Calculated properties

Calculations on the reaction O-H* + AlEt3 → O-AlEt2* + C2H6 (AlEt3 = triethylaluminium) at a full inhibitor layer of (dimethylamino)trimethylsilane (bound by SiMe3(NMe2) + H* → SiC3H9* + C2H7N; 2.8 per nm²), less one molecule per cell, on amorphous SiO2 with 4.1 OH/nm² (1.45 nm² of surface per supercell) with ωB97M-V//r²SCAN+rVV10 (remark: not checked against measurements; one patch of a glass that a learned potential made; the slab has a lower form) yield a transition-state energy relative to the separated reactants of -0.41 eV, a ΔE‡ (from the adsorbed state) of 0.74 eV, a change in transition-state energy due to the inhibitor (inhibited − uninhibited, most favorable site on each) of 0.47 eV, a ΔE_rxn (separated reactants → adsorbed products) of -2.96 eV and a ΔEr for non-interacting reactants going to non-interacting products of -2.63 eV.

With r²SCAN+rVV10, we obtain for lone Sb atom on a substrate-free pristine hexagonal bilayer SiO2 membrane (saddle-point geometry for through-sheet diffusion) (remark: the top is a crossing of two electronic states) an energy cost of deforming the sheet of 0.48 eV.